DFT results

scalar-relativistic r²SCAN gives an isolated pair of neutral Rb and Mo atoms (lowest electronic state found, the interaction energy over the bare nuclei's repulsion) (remark: not checked against measurements) a φ(r = 0.8 Å) of 0.0172, a φ(r = 0.9 Å) of 0.0124, a φ(r = 1 Å) of 0.00893, a φ(r = 1.1 Å) of 0.00642, a φ(r = 1.2 Å) of 0.00463 and a φ(r = 1.3 Å) of 0.00334.
PBEsol ΔSCF on r²SCAN+rVV10 geometries predicts that a Hf atom (in C4H9Cl2HfO; bonded to O and 2 Cl, and to 2 O of the surface) of the adsorbed product of the step O-HfCl3* + tBuOH → O-HfCl2(OtBu)* + HCl (earlier: HfCl4 binds at O-H and loses Cl as HCl) on α-cristobalite SiO2(101) with 4.9 single silanols per nm² (coverage 0.61 per nm²) (remark: its lab check passed, but had no case like this; its calibration, in a metal, may not carry over; the product may have lower forms; less sure for a transition metal in a compound) has a Hf 4f7/2 core ionization energy (relative to the vacuum level of the surface with no adsorbate, calibrated using one experimental peak) of 22.36 eV.
LAK + Landauer transport predicts that H_i at the asymmetric 70° GB (10 -6 -4 1)/(8 -6 -2 -9), hcp Ru (site ranked 3 of 112 by stability with a machine-learned interatomic potential (1 = most stable), 0.99 solute atoms/nm²) (remark: the same calculation in r2SCAN missed its lab check on pure metals' clean boundaries) has a solute contribution to the specific grain boundary resistance of -0.010 fΩ m², an area-normalized resistance of 0.755 fΩ m², an average probability that an electron coming from the (10 -6 -4 1) grain is reflected of 51.5 %, an average probability that an electron coming from the (8 -6 -2 -9) grain is reflected of 57.3 % and a G/A (Landauer) of 0.7202 ×10¹⁵ S/m².
rev-vdW-DF2 predicts that CO adsorbed on Rh(211) with an O precoverage of 7.5 nm⁻² (slab area 1.07 × 10⁻¹⁴ cm² per cell) has a net adsorbate charge (Bader partitioning of the electron density) of -0.16 e, a Δφ on adsorption of 0.28 eV and a top harmonic vibrational frequency of the adsorbed species of 1889 1/cm.
r²SCAN+rVV10 predicts that an unsupported (100) nanosheet comprising 7 cationic layers of t-ZrO2 (P42/nmc) (indices in the a, b, c = 3.6, 3.6, 5.2 Å setting, adsorbate-free) (remark: not checked against measurements) has an interlayer spacing between cation layers 1 and 2 (numbered from the surface, averaged over both faces) of 1.270 Å, an interlayer spacing between cation layers 2 and 3 (numbered from the surface, averaged over both faces) of 2.210 Å and an interlayer spacing between cation layers 3 and 4 (numbered from the surface, averaged over both faces) of 1.699 Å.
PBEsol with a finer k-mesh on r²SCAN+rVV10 geometries gives a ferroelectric Pca2_1 Hf0.5Zr0.5O2(111) film sandwiched between Ru(0001) electrodes under short-circuit conditions (6 cation planes thick, ordered alloy, hcp Ru strained to fit the film, abrupt single-domain model, polarization counted from cubic fluorite, with 1/2 F added for each outermost cation at its top interface) (remark: not checked against measurements) a net energy change on reversing the polarization from down to up of -0.31 J m⁻².
LC-ωPBE-D3(BJ)/SMD//B3LYP-D4 gives the aqueous cleavage of the Zn-O bond of Zn(OH)(H2O)2-OGa(OH)2(H2O) (a cluster model of an oxide of In, Ga, Zn or Sn, such as IGZO or ITO) by HF with H3O⁺ (reactants plus 3 explicit H2O, preformed etchant complex conc. 1 M, incoming group attaches to the metal first) (remark: this method missed its lab check; includes the metal's uptake of water; the metal may hold too few waters; forms with a further bridge, which can be much lower, were left out) a free energy of the pre-reaction complex with respect to the isolated reactants at 25 °C of -64.5 kJ mol⁻¹, a Gibbs energy of activation Δ‡G for TS1 measured from the isolated reactants (formation of the Zn-F bond, 25 °C) of -38.5 kJ mol⁻¹, a ΔG(INT) relative to isolated reactants (bond unbroken, new metal-bound group other than H₂O, T = 25 °C) of -61.4 kJ mol⁻¹, a ΔG_TS2 relative to the free reactants (Zn-O breaking, T = 25 °C) of -46.5 kJ mol⁻¹ and a G(product complex) − G(separated reactants) at 25 °C of -59.5 kJ mol⁻¹.
r²SCAN predicts that platinum (space group Fm-3m) (under uniaxial tension along [110], all other stress components relaxed) (remark: a lower, probably false magnetic state was set aside) has a length of the most stretched Pt–Pt bond at 0% tensile strain of 2.786 Å, a length of the most stretched Pt–Pt bond at 1% tensile strain of 2.814 Å, a length of the most stretched Pt–Pt bond at 1.75% tensile strain of 2.835 Å, a length of the most stretched Pt–Pt bond at 2.1% tensile strain of 2.845 Å, a length of the most stretched Pt–Pt bond at 2.5% tensile strain of 2.855 Å and a length of the most stretched Pt–Pt bond at 3% tensile strain of 2.869 Å.
RPBE on r²SCAN geometries gives an excess Au atom in non-crystalline W4N (atom relaxed after insertion at the largest voids, unweighted mean over sites) (remark: the same calculation in r2SCAN missed its lab check; a learned potential made the glass; some hops end in hardly any well; single hops understate the barrier to diffusion) a lowest hopping barrier (single jump) of 1.98 eV and a solution energy at the saddle point of the lowest-barrier hop, relative to bulk Au of 3.20 eV.
LDA on r²SCAN+rVV10 geometries predicts that the (11-20)-plane 180° domain wall of wz-ZnSe (armchair-type inversion domain boundary, (0001) biaxial strain -3%) (remark: not checked against measurements) has a domain wall formation energy (DWE) of 229 mJ/m² and a Peierls barrier of the domain wall per unit area of 167.4 mJ/m².
harmonic transition-state theory on RPBE//rev-vdW-DF2 predicts that the step in which adsorbed CH3CH and adsorbed O react to give adsorbed CH3C and adsorbed OH on Ni(111) has a log10 of the forward rate constant in s⁻¹ at 200 °C, per site at unit coverages of 2.5, a log10 of the forward rate constant in s⁻¹ at 300 °C, per site at unit coverages of 4.5, a log10 of the forward rate constant in s⁻¹ at 400 °C, per site at unit coverages of 5.8 and a log10 of the backward rate constant in site⁻¹ s⁻¹ at 300 °C and unit coverages of 0.6.
PBE0-D3(BJ) gives gaseous CH2Cl2 a permanent electric dipole moment of 1.62 D, a highest occupied molecular orbital (HOMO) energy of -8.72 eV, a computed HOMO–LUMO gap of 8.24 eV, a zero-point vibrational energy (ZPVE) of 77.4 kJ mol⁻¹, a S°(298 K) of 270 J/(mol K) and a harmonic wavenumber of the most intense infrared absorption of 770 1/cm.
transition-state theory on HSE06-D3(BJ)//r²SCAN+rVV10 predicts that the reaction C5H7O2* + H* → Hacac at a full inhibitor layer of acetylacetone (enol) (bound by Hacac + OH* → C5H7O2* + H2O; 2.8 per nm²) on Cu2O(100) surface bearing 5.6 bridging OH groups per nm², representing the native oxide of copper (1.43 nm² of surface per supercell) (remark: r2SCAN+rVV10 missed its lab check on layers' densities and losses; its electronic state is in doubt) has an Ea for desorption of the gaseous product (Arrhenius, 250 °C) of 1.46 eV and a log10 of the desorption rate constant of the gaseous product in s⁻¹ at 250 °C of 4.5.
r²SCAN predicts that a Ga atom (bonded to 4 O; to 5 O without the defect; 2.42 Å from the defect) at an O vacancy holding two H (charge +2; as one H on metal and a hydroxyl; the missing O was bonded to 1 Ga and 3 Zn; nearest metals Zn at 1.8 Å, Zn at 1.9 Å, Zn at 2.1 Å, Ga at 2.4 Å and In at 3.4 Å) in amorphous 1:2:1 indium-gallium-zinc oxide (remark: not checked against measurements; a learned potential made the glass; without the cell's charged background, about 0.2 eV higher per unit of positive charge; with the core hole its sign may differ) has an initial-state Ga 1s core-level shift (CLS) from the mean Ga binding energy in the defect-free film of 0.37 eV and a defect-induced initial-state shift in the Ga 1s binding energy of the same atom of 0.94 eV.
LDA predicts that cubic zinc-blende GaN with 8.33% of the cations substituted by Dy (zero stress, one Ga44Dy4N48 special quasirandom structure (SQS)) (remark: not checked against measurements) has a lattice constant a of 4.516 Å.
PBEsol + defect scattering theory predicts that Ni vacancy in Ni2Si (space group Pnma) (the 4c Ni site whose nearest neighbor is Si at 2.29 Å) (remark: not checked against measurements) has a direction-averaged residual resistivity per atomic percent in the dilute limit of 9.82 μΩ cm per at.%.
r²SCAN predicts that an O atom (bonded to 2 Ga and 1 Zn; 3.48 Å from the defect) at interstitial H (charge +1; as a hydroxyl; nearest metals Ga at 2.4 Å, Zn at 2.5 Å, Ga at 2.7 Å, Ga at 3.4 Å and Zn at 3.5 Å) in low-density a-InGaZnO4 model with ρ = 5.24 g·cm⁻³ (remark: such values missed their lab check; a learned potential made the glass) has a ¹⁷O quadrupolar coupling constant C_Q of 5.66 MHz and an electric field gradient asymmetry parameter of 0.33.
r²SCAN+rVV10 gives the reaction Si-CH3 + HF → Si-F + CH4 of one molecule with one Si-CH3 bond in porous organosilicate glass (SiCOH) with a CH3:Si ratio of 2:3 (Si27C18O45H54 model) (transition state for one representative 1.84 Å Si–C bond, attacked Si coordinated by 3 O and 1 C, leaving C by 3 H and 1 Si at 111°, 111° and 111° to that bond) (remark: the glass is a bond-switching model) a QTAIM charge of the attacked Si center of 3.20 e, an atoms-in-molecules (AIM) net charge of the leaving carbon of -0.70 e, a Bader effective charge of the F atom originating from the molecule of -0.80 e and a partial charge (Bader) on the transferred H of 0.43 e.
rev-vdW-DF2 gives Mo(HF)(NH)F4 on Mo/N-terminated β-Mo2N(001) (remark: a bond is so stretched that an adsorbate may be little more than its pieces; some starts fell apart, so it may be short-lived) a shortest Mo–N bond length between adsorbate and surface of 2.09 Å, a shortest Mo(adsorbate)–Mo(surface) bond length of 2.88 Å, a shortest F–Mo bond length between adsorbate and surface of 2.07 Å, a shortest N–Mo bond length between adsorbate and surface of 2.09 Å, a length of the F–H bond in the adsorbed state of 0.96 Å and a longest Mo-F bond length in the adsorbate of 2.13 Å.
harmonic transition-state theory on RPBE//rev-vdW-DF2 gives the reaction SiFI3* → SiI3* + F* on Ru/Si-terminated CsCl-type RuSi(110) (remark: only an estimate, as no saddle converged; further bonds break past the saddle; the reactant is unbound in this method, so this means little) a log10(kf/s⁻¹) at 200 °C of 3.7, a log10(kf/s⁻¹) at 300 °C of 5.4 and a log10(kf/s⁻¹) at 400 °C of 6.6.
HSE gives an O vacancy with added S near the interface of amorphous SiO2 on amorphous InGaZnO4 (model 2) (0.5 Å into the amorphous InGaZnO4 from interface 1) (remark: one site in one model; includes a wider rearrangement of the stack; a lower structure may be missing; not checked against measurements) a passivation reaction energy (negative if exothermic) exchanging atoms with orthorhombic S8 (Fermi level at mid-gap of amorphous InGaZnO4) of 0.50 eV and a passivation energy, H2S in and H2 out, exothermic < 0, Fermi level at amorphous InGaZnO4 mid-gap of 0.92 eV.
PBE0-D3(BJ) on r²SCAN+rVV10 geometries predicts that the reaction Al-O + H2O → Al-OH + H-O of one molecule with one Al-O bond in Al2O3 in the amorphous state (single typical site: bond length 1.95 Å, Al under attack with 5 O neighbors, departing O with 3 Al neighbors and angles to the bond of 98° and 121°) (remark: barely checked against measurements; a learned potential made the glass; other bonds change too; probably about 0.2 eV too low, to judge by coupled cluster on molecules; the search is unsure in glasses with a metal; includes a lasting rearrangement of the glass) has a transition-state energy relative to the gas-phase molecule and pristine glass of 2.02 eV.
r²SCAN gives Pt at a substitutional site complexed with the F interstitial in silicon (net charge -1 e) (remark: such values missed their lab check; one k-point can split like atoms by about 0.3 eV; the frozen core may make Si's shifts 10 to 20% too large) an initial-state Si 2p core-level binding energy shift relative to the pristine crystal for an atom 3.7 Å from the defect center (higher value of 2 inequivalent site types at that distance) of -0.41 eV, a Si 2p binding energy shift from the defect-free crystal in the initial-state approximation, for one atom 3.8 Å from the defect centre (lower value of 2 site types at this distance) of -0.32 eV, an initial-state Si 2p core-level binding energy shift relative to the pristine crystal for an atom 3.8 Å from the defect center (higher value of 2 inequivalent site types at that distance) of -0.01 eV, an initial-state Si 2p core-level shift ΔEB with respect to the perfect crystal for the atom at 4.2 Å from the defect centre of -0.08 eV, a ΔEB(Si 2p) relative to the perfect crystal (initial state, mean of 2 atoms 4.4 Å from the defect centre) of -0.21 eV and a Si 2p binding energy shift from the defect-free crystal in the initial-state approximation, for one atom 4.9 Å from the defect centre (lower value of 2 site types at this distance) of -0.56 eV.
LAK on r²SCAN geometries gives an In atom (bonded to 5 O; 3.95 Å from the defect) at an O vacancy (charge +2; the missing O was bonded to 1 In, 1 Ga and 1 Zn; nearest metals Zn at 2.2 Å, In at 2.2 Å, Ga at 2.3 Å, Zn at 3.3 Å and In at 3.4 Å) in amorphous 4:2:3 indium-gallium-zinc oxide (remark: such values missed their lab check, which had only other elements; a learned potential made the glass) a ¹¹⁵In nuclear quadrupole coupling constant (C_Q) of -195 MHz.
r²SCAN+rVV10 predicts that tetragonal (P42/nmc) HfO2 (clamped to the polar phase's (011) plane at 0% biaxial strain, in its own lowest orientation) (remark: this method missed its lab check) has a ΔE vs. polar Pca21 film of 85.0 meV per formula unit.
r²SCAN+rVV10 predicts that monoclinic (P21/c) Hf0.5Zr0.5O2 with Ti on 6.25% of the cation sites (clamped to the polar phase's (001) plane at -1% biaxial strain, in its own lowest orientation, one quasi-random Hf15Zr15Ti2O64 cell) has a mean Born effective charge on Ti atoms of 5.15 e, a mean Born effective charge on Hf atoms of 5.21 e, a mean Born effective charge on Zr atoms of 5.29 e and a mean Born effective charge on O atoms of -2.62 e.
r²SCAN+rVV10 gives the reaction Si-N + H2O → Si-OH + H-N of one molecule with one Si-N bond in hydrogenated amorphous silicon carbonitride (SiCN:H) with 39% H (modelled as Si36N22C28H54) (at one 1.72 Å bond picked as typical, with the attacked Si bonded to 3 N and 1 C, and the leaving N to 1 H and 2 Si at angles of 118° and 128° to the bond) (remark: this method missed its lab check on reaction energies; the glass is a bond-switching model) a ΔGr (T = 25 °C, pi = 1 bar for every gas) of 0.99 eV, a ΔGr (T = 400 °C, pi = 1 bar for every gas) of 1.63 eV and a ΔGr (T = 900 °C, pi = 1 bar for every gas) of 2.45 eV.
scalar-relativistic r²SCAN gives a free pair of neutral phosphorus and strontium atoms (lowest-energy spin-unrestricted solution found) a 2M_S at R = 1.1 Å of 1, a 2M_S at R = 1.2 Å of 1, a 2M_S at R = 1.3 Å of 1, a 2M_S at R = 1.4 Å of 1, a 2M_S at R = 1.5 Å of 1 and a 2M_S at R = 1.6 Å of 1.
rev-vdW-DF2 predicts that CH3NH* → CH3* + NH* on Co(0001) has a C-N separation at the saddle point for the dissociating bond of 1.92 Å, an imaginary frequency of the transition state (magnitude, rigid slab) of 575 1/cm, a net QTAIM charge on the adsorbate in the transition state of -0.55 e and an E_ZPE(TS) − E_ZPE(IS) of -0.11 eV.
optB88-vdW//rev-vdW-DF2 predicts that Al(CH3)* on Al/Ir-terminated IrAl(110) (slab area 1.02 × 10⁻¹⁴ cm² per cell) (remark: not checked against measurements; the surface itself rearranges; a forced packing, past saturation) has a mean reaction energy per adsorbate for forming the adlayer from Al(s), CH4(g) and H2(g), at 10.8 nm⁻² of -0.15 eV.
HSE06 at r²SCAN's lattice gives a substitutional P impurity at the Ge site complexed with the H interstitial in zinc-blende SiGe (C_3v configuration, 0 charge state, in the ordered alloy) a H-Si bond distance at the defect in the 64-site cell with one k-point of 1.545 Å and a ⟨d(P–Si)⟩ (defect P, 3 neighbors, 64-site cell, 1 k-point) of 2.313 Å.
LC-ωPBE-D3(BJ)/SMD//B3LYP-D4 predicts that acid hydrolysis of the Si–O bond in the SiO2 cluster model Si(OH)3-OSiH3 by aqueous H3O⁺ (2 extra explicit H2O, [etchant] = 1 M, associative pathway) (remark: this method missed its lab check; probably too high, as the hydronium must stay beside the bond) has a free energy of the pre-reaction complex with respect to the isolated reactants at 25 °C of 23.9 kJ mol⁻¹, a ΔG at 25 °C from the separated reactants to the first transition state (Si–O bond formation with hydrogen transfer) of 81.8 kJ mol⁻¹, a free energy of the adduct intermediate relative to the isolated reactants at 25 °C of 72.6 kJ mol⁻¹, a Gibbs free energy ΔG at 25 °C of the second transition state, in which the Si–O bond breaks and H is transferred, referenced to infinitely separated reactants of 82.0 kJ mol⁻¹ and a G(product complex) − G(separated reactants) at 25 °C of 51.7 kJ mol⁻¹.